{"formula": "K4ZnP2", "sg": "R-3m", "case": "n-type conduction", "xc": "HSE06+SOC", "absolute Seebeck coefficient S(T = 900 K) at doping level N = 1e+18 cm⁻³ [uV/K]": -479, "absolute Seebeck coefficient S(T = 900 K) at doping level N = 1e+19 cm⁻³ [uV/K]": -284, "absolute Seebeck coefficient S(T = 900 K) at doping level N = 1e+20 cm⁻³ [uV/K]": -117}
{"formula": "NaAl(CO3)(OH)2", "sg": "Imma", "case": "n-type conduction", "xc": "HSE06+SOC", "absolute Seebeck coefficient S(T = 900 K) at doping level N = 1e+18 cm⁻³ [uV/K]": -577, "absolute Seebeck coefficient S(T = 900 K) at doping level N = 1e+19 cm⁻³ [uV/K]": -381, "absolute Seebeck coefficient S(T = 900 K) at doping level N = 1e+20 cm⁻³ [uV/K]": -198, "absolute Seebeck coefficient S(T = 900 K) at doping level N = 1e+21 cm⁻³ [uV/K]": -77}